InGaZnO4 quenched into the amorphous state at 270 K ps⁻¹, O atom (bonded to 1 In, 1 Ga and 1 Zn; 3.12 Å from the defect) at an O vacancy holding one H (charge -1; as H on metal; the missing O was bonded to 1 In and 2 Ga; nearest metals Ga at 1.7 Å, Ga at 1.8 Å, In at 2.5 Å, Ga at 3.4 Å and Zn at 3.4 Å) by LAK on r2SCAN geometries (remark: such values missed their lab check; a learned potential made the glass; metals trap two of the electrons, and in HSE06 such forms are almost never as stable as charge +1; includes a lasting rearrangement of the glass) → ¹⁷O C_Q 4.29 MHz
Ge(001)-(2×1) with all other surface sites capped by Cl, reaction SiH4(g) → SiH3* + H* (dissociative adsorption) at the two atoms of one dimer (bare Ge and bare Ge), 2.56 nm² cell by HSE06-D3(BJ)//r2SCAN+rVV10 with a ωB97M-V cluster correction (remark: not checked against measurements) → E_rxn (product vs. separated reactants) -1.80 eV
reactant complex of the gas-phase oxidative addition MoCp(CO)(NO) + NH3 → MoH(NH2)Cp(CO)(NO), singlet by ωB97X-D3(BJ) (ωB97X-V for some structures) → entropy change from the isolated reactants at 298 K and 1 bar -144.1 J/(mol K)
aqueous-phase hydrolysis of the Si-Ge linkage by H3O⁺ in the Si(GeH3)(OH)2-GeH3 cluster representing SiGe, 3 further explicit waters, etchant at 1 mol/L, direct path with no adduct by LC-ωPBE-D3(BJ)/SMD//B3LYP-D4 (remark: this method missed its lab check; probably too high, as the hydronium must stay beside the bond) → complexation free energy at 25 °C (reactant complex minus separated reactants) 32.5 kJ/mol, Gibbs free energy ΔG of transition state 1 (where Si–O forms, Si–Ge breaks and H is transferred) relative to the reactants at infinite separation at 25 °C 139.6 kJ/mol, Gibbs free energy of the intermediate (bond cleaved, new group on the central atom) relative to the separated reactants at 25 °C 128.0 kJ/mol, G(product complex) − G(separated reactants) at 25 °C -39.8 kJ/mol
amorphous SiO2 with 4.1 OH per nm², reaction [C5H13O2Si]* + Ru(dmbd)(CO)3 → [C5H13O2Si]Ru(dmbd)(CO)2* + CO (Ru(dmbd)(CO)3 = tricarbonyl(2,3-dimethylbutadiene)ruthenium) at a full inhibitor layer of trimethoxy(propyl)silane (bound by Si(nPr)(OMe)3 + H* → SiC5H13O2* + CH4O; 2.8 per nm²), 1.45 nm² cell by rev-vdW-DF2//r2SCAN+rVV10 (remark: not checked against measurements; one patch of a glass that a learned potential made; the slab has a lower form) → ETS − E(separated reactants) 1.49 eV, barrier height measured from the adsorbed state 2.04 eV, energy change of reaction from isolated reactants to adsorbed products 1.45 eV, reaction energy including product desorption, relative to the separated reactants 1.54 eV
bixbyite indium sesquioxide, Y substituting for In, in its lowest form at each charge by DD-r2SCAN (remark: not checked against measurements) → lowest eigenvalue of the elastic dipole tensor in charge state 0 (positive for lattice expansion) 4.2 eV, middle principal value of the elastic dipole tensor Pij at q = 0 (positive = expands the crystal) 6.0 eV, highest principal component of the elastic dipole tensor, P_max (charge state 0, positive for expansion of the host) 6.8 eV
neodymium- and tantalum-doped TiO2 anatase (1 Nd and 1 Ta in place of titanium in 8 formula units), lowest arrangement found, stress-free, space group P1, the ideal anatase cell's axes a ≤ b, single domain at 0 K and fixed strain by LDA (remark: the same calculation in r2SCAN+rVV10 missed its lab check; the cell is polar, so this may be a frozen ferroelectric's response) → effective dielectric constant along the a axis over a ±1 MV/cm field range 41.2, field-induced polarization along a at 1 MV/cm (stiffer sense) 3.45 μC/cm², Wst (1 MV/cm, E ∥ a, stiffer sense) 1.71 J/cm³, field-induced polarization along a at 1 MV/cm (softer sense) 3.66 μC/cm², capacitive energy density at an a-axis electric field of 1 MV/cm with the softer polarity 1.84 J/cm³
aqueous acid–base equilibrium [Ni(C2H6O7P2)(H2O)4] ⇌ H⁺ + [Ni(C2H5O7P2)(H2O)4]⁻, ligand, in any protonation state: 1-hydroxyethane-1,1-diphosphonate by LC-ωPBE-D3(BJ)/SMD//B3LYP-D4 with no outer waters and a literature proton hydration energy (remark: the same calculation in ωB97M-V/SMD missed its lab check; the method's mean absolute error on like measurements is 4.1 log units) → −log Ka at 25 °C 7.5
t-Hf0.5Zr0.5O2 (space group P42/nmc) co-doped with 6.25% Y and 3.12% Ce on cation sites plus 1.56% compensating V_O per O site, stress-free, one quasi-random Zr15Hf14Y2CeO63 cell by LDA (remark: the same calculation in r2SCAN+rVV10 missed its lab check) → energy above the polar orthorhombic phase (Pca2_1) -3.7 meV per formula unit
O-vacancy defect near the interface of an amorphous SiO2 film on amorphous InGaZnO4 (model #2), 1.3 Å into the amorphous InGaZnO4 from interface 2, total charge 0, reaction: the O vacancy + H2 → 2 H on its cations by HSE06 (remark: one path at one site in one model; an end point may not be fully relaxed; more than one step, with one saddle converged; not checked against measurements) → reverse energy barrier 1.41 eV
free-standing pristine monolayer 1T-HfS2, in a periodic sheet of 48 atoms by HSE06-D3(BJ) on r2SCAN+rVV10 geometries → calculated gap between the filled and empty levels at Γ 2.14 eV
AuCu3-type Tl3La, r2SCAN structure by r2SCAN + SOC → specific Sharvin conductance, (001) plane 0.494 ×10¹⁵ S/m², specific Sharvin conductance, (110) plane 0.495 ×10¹⁵ S/m², specific Sharvin conductance, (111) plane 0.485 ×10¹⁵ S/m²
gas-phase reaction TiCl3(NEtMe) → TiHCl3 + MeN=CHMe by transition-state theory on r2SCAN-D4//PBE0-D3(BJ) (remark: not checked against measurements; the saddle lies below the separated products) → log10(k∞/s⁻¹) at 200 °C -9.9, log10(k∞/s⁻¹) at 300 °C -5.9, log10(k∞/s⁻¹) at 400 °C -3.0
wurtzite-type ZnO with magnesium substituted on 16.7% of the cation sites, (0001) film at -3% biaxial strain, one quasi-random Zn40Mg8O48 cell by r2SCAN+rVV10 → crystal density 5.451 g/cm3, effective frequency of polar phonons polarized perpendicular to c 437 cm^-1, effective polar phonon frequency along the c axis 441 cm^-1
(100) surface of HfF4, reaction Hf(Me2amd)* + F* + H(Me2amd)(g) → Hf(Me2amd)2* + HF(g) (Me2amd = N,N'-dimethylacetamidinate) at a top Hf atom (originally bonded to 6 F), 1.52 nm² cell by r2SCAN+rVV10 (remark: not checked against measurements; a state may be metastable) → ΔE of ligand uptake 0.21 eV
thermal ALD of Mo on Mo(110) from MoCl4, then B2H6, doses: 10 Pa for 2 s then 100 Pa for 10 s, with 5 s purges by a mean-field microkinetic model on r2SCAN+rVV10//rev-vdW-DF2 (worse than guessing on published processes) (remark: this model missed its lab check; self-limited growth; the outcome rests on a by-product's vapour pressure, which is very unsure) → net Mo GPC at 400 °C 19 atoms/nm²